With transition-state theory on rev-vdW-DF2//r2SCAN+rVV10, we obtain for (cyclopentadienyl)tris(dimethylamido)hafnium adsorbed on a full inhibitor layer of iodoethane (bound by EtI → C2H5* + I*; 2.7 per nm²) on bare Cu(111) (1.48 nm² cell) (remark: not checked against measurements; with estimated vibrations) a log10 of the molecular desorption rate constant in s⁻¹ at 150 °C of 12.1. Calculations on tetrakis(dimethylamido)hafnium adsorbed on a full inhibitor layer of acetic acid (bound by AcOH + OH* → C2H3O2* + H2O; 0.7 per nm²) on SiOCH, modeled as methylated amorphous SiO2 with 2.8 Si-CH3 and 1.4 OH per nm² (1.45 nm² surface unit cell) with transition-state theory on rev-vdW-DF2//r2SCAN+rVV10 (remark: not checked against measurements; one patch of a glass that a learned potential made; the slab may have a lower form; with estimated vibrations) yield a log10 of the molecular desorption rate constant in s⁻¹ at 150 °C of 11.9.